DFT results

With DFT (r2SCAN), we obtain for Ni$_2$Au$_2$In$_5$Bi [P3m1, trigonal] a ρ$_{calc}$ of 9.970 g/cm3, a mean nearest-neighbour (NN) spacing of 2.716 angstrom, a unit-cell edge length a of 4.431 angstrom, a lattice constant c of 12.68 angstrom and an avg. NN distance at the Au site (11 neighbors) of 2.993 angstrom.
Calculations on YMnCoGe$_2$ [I-4m2, tetragonal] with DFT-PBEsol yield a ρ$_{calc}$ of 7.319 g/cm3, a mean nearest-neighbour (NN) spacing of 2.493 angstrom, a unit-cell edge length a of 3.912 angstrom, a lattice constant c of 10.32 angstrom and an avg. NN distance at the Co site (4 neighbors) of 2.356 angstrom.